Simulation summary

At the transition-state theory on HSE06-D3(BJ)//r2SCAN+rVV10 level, the reaction MoO2Cl2 → MoO2Cl* + Cl* at a full inhibitor layer of butanethiol (bound by BuSH + OH* → C4H9S* + H2O; 5.8 per nm²), less one molecule per cell, on hydroxylated hexagonal La2O3(0001), with 10.0 OH per nm² (1.20 nm² cell, gas at 10 Pa) (remark: not checked against measurements; from a constrained structure, not a true saddle; in the adsorbed product the ligand only bridges to the surface; the product can fall back, so it assumes a further step that takes 1 s; the slab has a lower form; the surface has many forms, and lower ones may exist; the top may be a constrained point on the way into the layer; the top of the way in, as none of the reaction's own was located; with estimated vibrations) shows a base-10 logarithm of the per-site net rate in s⁻¹ at 250 °C, assuming no competing reactions of -5.2, a base-10 logarithm of the per-site net rate in s⁻¹ at 400 °C, assuming no competing reactions of -7.3 and a base-10 logarithm of the per-site net rate in s⁻¹ at 550 °C, assuming no competing reactions of -8.6.